Computed values

compound & space group & case & functional & net magnetic moment of the simulation cell (spin only) [μ_B] & maximum atom-resolved spin moment [μ_B] \\
\hline
4H-Ag & P63/mmc & Co substituting for Ag (site 1 of 2), 1 in 36 & LDA & 1.466 & 1.442 \\